We ran r²SCAN on orthorhombic IrMo2B2 (Pnnm, orthorhombic) (DFT-r2SCAN optimised structure, c0 < a0 < b0) and found that its ballistic conductance per unit area across the (111) plane is 0.473 ×10¹⁵ S/m².
When Li2AuSn2 (I41/amd) (r2SCAN structure) is calculated with r²SCAN, the ballistic conductance per unit area across the (001) plane is 0.322 ×10¹⁵ S/m², the ballistic conductance per unit area across the (100) plane is 0.421 ×10¹⁵ S/m², the ballistic conductance per unit area across the (110) plane is 0.424 ×10¹⁵ S/m², the ballistic conductance per unit area across the (101) plane is 0.419 ×10¹⁵ S/m² and the ballistic conductance per unit area across the (111) plane is 0.422 ×10¹⁵ S/m².
We ran TASK on L12 TaRh3 (Pm-3m) (remark: not checked against measurements) and found that its ballistic conductance per unit area across the (001) plane is 0.799 ×10¹⁵ S/m², its ballistic conductance per unit area across the (110) plane is 0.773 ×10¹⁵ S/m², its ballistic conductance per unit area across the (111) plane is 0.786 ×10¹⁵ S/m² and its orientation-averaged ballistic conductance per unit area is 0.787 ×10¹⁵ S/m².
We ran HSE on AuBe5 (F-43m) (r2SCAN structure) and found that its ballistic conductance per unit area across the (001) plane is 0.571 ×10¹⁵ S/m², its ballistic conductance per unit area across the (110) plane is 0.557 ×10¹⁵ S/m² and its ballistic conductance per unit area across the (111) plane is 0.555 ×10¹⁵ S/m².
We ran TASK on cubic In2RhLi (Fm-3m, cubic) (remark: not checked against measurements) and found that its ballistic conductance per unit area across the (001) plane is 0.808 ×10¹⁵ S/m², its ballistic conductance per unit area across the (110) plane is 0.770 ×10¹⁵ S/m², its ballistic conductance per unit area across the (111) plane is 0.803 ×10¹⁵ S/m² and its orientation-averaged ballistic conductance per unit area is 0.793 ×10¹⁵ S/m².
We ran r²SCAN on cubic PdSrSi (P2_13, cubic) (at the r2SCAN equilibrium geometry) and found that its ballistic conductance per unit area across the (001) plane is 0.173 ×10¹⁵ S/m², its ballistic conductance per unit area across the (110) plane is 0.184 ×10¹⁵ S/m² and its ballistic conductance per unit area across the (111) plane is 0.190 ×10¹⁵ S/m².
When tetragonal tantalum tetratelluride (P4/mcc, tetragonal) (at the r2SCAN equilibrium geometry) is calculated with r²SCAN+SOC (remark: without dispersion, so weakly bound layers or chains may lie too far apart), the ballistic conductance per unit area across the (001) plane is 0.245 ×10¹⁵ S/m², the ballistic conductance per unit area across the (100) plane is 0.121 ×10¹⁵ S/m², the ballistic conductance per unit area across the (110) plane is 0.120 ×10¹⁵ S/m², the ballistic conductance per unit area across the (101) plane is 0.202 ×10¹⁵ S/m² and the ballistic conductance per unit area across the (111) plane is 0.178 ×10¹⁵ S/m².
We ran r²SCAN+SOC on LuAuAl (P-62m) (r2SCAN structure) and found that its ballistic conductance per unit area across the (0001) plane is 0.525 ×10¹⁵ S/m², its ballistic conductance per unit area across the (10-10) plane is 0.310 ×10¹⁵ S/m², its ballistic conductance per unit area across the (11-20) plane is 0.312 ×10¹⁵ S/m² and its ballistic conductance per unit area across the (10-11) plane is 0.499 ×10¹⁵ S/m².
We ran LAK on LaZn2 (Imma) (r2SCAN structure, axes a < c < b) and found that its ballistic conductance per unit area across the (111) plane is 0.538 ×10¹⁵ S/m².
When orthorhombic In4PdSr (Cmcm, orthorhombic) (relaxed using the r2SCAN functional, a the shortest axis and b the longest) is calculated with HSE, the ballistic conductance per unit area across the (111) plane is 0.490 ×10¹⁵ S/m².
We ran r²SCAN+SOC on γ′-AlCu3 (a < b setting) (remark: not checked against measurements) and found that its ballistic conductance per unit area across the (001) plane is 0.931 ×10¹⁵ S/m², its ballistic conductance per unit area across the (100) plane is 1.05 ×10¹⁵ S/m², its ballistic conductance per unit area across the (010) plane is 0.938 ×10¹⁵ S/m², its ballistic conductance per unit area across the (110) plane is 0.997 ×10¹⁵ S/m², its ballistic conductance per unit area across the (101) plane is 1.01 ×10¹⁵ S/m² and its ballistic conductance per unit area across the (011) plane is 0.956 ×10¹⁵ S/m².
We ran LAK on hexagonal Pt2LaB (P6_222, hexagonal) (at the r2SCAN equilibrium geometry) and found that its ballistic conductance per unit area across the (0001) plane is 0.295 ×10¹⁵ S/m², its ballistic conductance per unit area across the (10-10) plane is 0.224 ×10¹⁵ S/m², its ballistic conductance per unit area across the (11-20) plane is 0.226 ×10¹⁵ S/m² and its ballistic conductance per unit area across the (10-11) plane is 0.251 ×10¹⁵ S/m².